Calculated properties

Within scalar-relativistic MP2, the isolated neutral Cr–Ag diatomic system (lowest electronic state found, relative to the separate atoms) (remark: not checked against measurements; less sure, as one determinant describes the pair poorly) is found to have an interaction energy (1.8 Å apart) of 3.459 eV.
the isolated neutral Be–Si diatomic system (lowest electronic state found, relative to the separate atoms) was studied in scalar-relativistic ωB97M-V (remark: not checked against measurements), where its interaction energy (0.05 Å apart) equals 11512.6 eV, its interaction energy (0.07 Å apart) equals 7364.5 eV, its interaction energy (0.1 Å apart) equals 4395.7 eV, its interaction energy (0.125 Å apart) equals 3091.8 eV, its interaction energy (0.15 Å apart) equals 2280.8 eV and its interaction energy (0.2 Å apart) equals 1381.3 eV.
the isolated neutral K–Ir diatomic system (lowest electronic state found, relative to the separate atoms) was studied in scalar-relativistic PBE0 (remark: not checked against measurements), where its interaction energy (0.3 Å apart) equals 8388.2 eV, its interaction energy (0.35 Å apart) equals 5623.0 eV, its interaction energy (0.4 Å apart) equals 3878.1 eV, its interaction energy (0.45 Å apart) equals 2730.5 eV, its interaction energy (0.5 Å apart) equals 1969.5 eV and its interaction energy (0.6 Å apart) equals 1095.4 eV.
Within scalar-relativistic r²SCAN, an isolated pair of neutral Cd and Os atoms (lowest electronic state found, relative to the separate atoms) (remark: not checked against measurements) is found to have an interaction energy (0.4 Å apart) of 8098.1 eV, an interaction energy (0.45 Å apart) of 5601.0 eV, an interaction energy (0.5 Å apart) of 3988.2 eV, an interaction energy (0.6 Å apart) of 2176.2 eV, an interaction energy (0.7 Å apart) of 1247.4 eV and an interaction energy (0.8 Å apart) of 729.4 eV.